[HISS] B atom on the Si site of a Si dangling bond backed by three N, near the interface of Si3N4 on the polar faces of GaN, 5.1 Å into amorphous Si3N4 from interface 2 (N face, (000-1), of GaN) (remark: one site in one model; not checked against measurements): passivation reaction energy (negative if exothermic) exchanging atoms with α-rhombohedral B and Si (Fermi level at mid-gap of GaN) = -1.43 eV
[HISS] Si dangling bond (backed by one Ge, one O and one Si) with B in place of the Si near the interface of HfO2/SiO2 on Si0.5Ge0.5(001) strained to Si, 0.6 Å deep in Si0.5Ge0.5, from interface 1 at its top (001) face bordering SiO2 (remark: one site in one model; not checked against measurements): passivation reaction energy (negative if exothermic) exchanging atoms with α-rhombohedral B and Si (Fermi level at mid-gap of Si0.5Ge0.5) = -0.31 eV